Calculated properties

Calculations on In-site Ga (site 1 of 3) in Au-In-Bi compound AuInBi (P3m1) (substituted fraction x = 1/12) with HSE yield a DOS within ~0.4 eV of E_F of 0.351 states/eV per atom.
Calculations on Mg-site Sn in Mg-Zr-Ru-Rh compound MgZrRuRh (P4mm) (substituted fraction x = 1/8) with MS-PBEl yield a DOS within ~0.4 eV of E_F of 0.408 states/eV per atom.